K2 Mg1 S1 Te2 Zn1 [Cm, #8] by DD-r2SCANH => calculated band gap 3.84 eV
As4 Ga3 In4 P3 [R3m, #160] by GGA-PBEsol => calculated band gap 0.00 eV
B1 Cu1 S1 Se1 [Cc, #9] by PBE0 => calculated band gap 3.06 eV
Ge2 Ru2 Sc1 Sr1 [P4mm, #99] by GGA-PBEsol => calculated band gap 0.00 eV